DFT results

Br6 Ca1 Hg1 K2 (space group R3, rhombohedral) by r²SCAN+rVV10 -> cell volume per atom 33.0 Å3/atom